First-principles data

When MoCp adsorbed on Mo(110) precovered with 10.7 O per nm² (A = 1.12 nm²) is calculated with rev-vdW-DF2 (remark: the layer has a lower arrangement that the search missed), the shortest bond between an Mo atom of the adsorbate and an Mo atom of the surface is 2.55 Å, the length of the longest Mo-C bond within the adsorbed species is 2.37 Å and the maximum C-C bond length within the adsorbate is 1.43 Å.